r²SCAN predicts that rhombohedral ordered Ba0.8Ca0.2Te (R-3m) has a hole mass (harmonic mean over directions) of 0.505 m_e.
GLLB-SC predicts that alpha-B2O3 (P3121) (+3% uniaxial strain along [0001]) (remark: doubtful) has a hole mass (harmonic mean over directions) of 4.317 m_e.